Calculated properties

Q: What does r²SCAN give for Nb4W3Mo4 (space group #12)?
A: The permittivity at 633 nm (ε1) is -3.8 and the permittivity at 633 nm (ε2) is 26.